First-principles data

Q: What does r²SCAN on HSE06 geometries give for Sn-site W in rutile tin dioxide [P4_2/mnm, #136] (charge +1, spin 1/2, about D2h symmetry, nucleus: Sn with 6 O at 2.06 to 2.11 Å, 3.73 Å from the atom with the most spin, mean of 4 alike) (remark: sensitive to the k-mesh)?
A: The Voronoi spin population of the atom is 0.005 electrons.

Q: What does HSE06 on r²SCAN geometries give for an H atom (neighbours Ga at 1.57 Å (which has 4 O); nearest O at 2.29 and 2.64 Å) at an O vacancy with one H 3.7 Å away (charge 0; as H on metal; the missing O was bonded to 1 In and 2 Ga; the metals nearest to the vacant site are In at 1.7 Å, Ga at 1.8 Å, In at 2.7 Å, Ga at 2.8 Å and Ga at 3.2 Å) in amorphous multicomponent oxide with In, Ga and Zn cations in a mole ratio of 1:2:1 (remark: a learned potential made the glass; it may ionize in a larger cell; this form is never the stable one in HSE06)?
A: The s contribution to the local spin moment in the PAW sphere is 0.004 electrons.